DFT results

[PBEsol] SnSi2Ge3 in No. 8, neutral interstitial Sn, supercell size: 36 atoms, reference: pure elements: formation enthalpy = 3.3 eV
[PBE0@PBE] BaNCSCl in No. 11, (010) surface plane, 4.6 Å slab: VBM depth below vacuum = 7.6 eV